compound; space group; system; functional; remark; result; measured
Mg2O4Si(001) slab; Fddd; 13.5 Å slab; DFT-HSE06; -; calculated energy band gap 5.13 eV; bulk Mg2O4Si (forsterite, Pnma): band gap 8.4 eV (single crystal)
O12SeW3; C2; -; DFT-PBEsol; doubtful; directionally averaged hole effective mass (harmonic mean) 3.917 m0; -
B2CoFeLa; I-4m2; -; DFT-PBEsol; without LO-TO splitting; highest Γ-point phonon frequency 634 cm-1; -
PdPt4Ti5; P4/mmm; -; BEEF-vdW; -; density of electronic states g(E) within roughly 0.4 eV on either side of the Fermi level 1.069 states/eV per atom; -